* ordered ZnS0.5Te0.5(11-20) surface in #156, 6.1 Å thick film: HSE03 theoretical VBM–CBM gap 2.8 eV; vs expt.: bulk ZnS0.5Te0.5 (alloy): band gap = 2.36 eV
* Hg2SeTe in R3m, (11-20) surface, 4.5 Å film: PBEsol ⟨dNN⟩ 2.634 Å, vertical distance between the film's topmost and bottommost nuclei 2.952 Å, min. internuclear distance 2.585 Å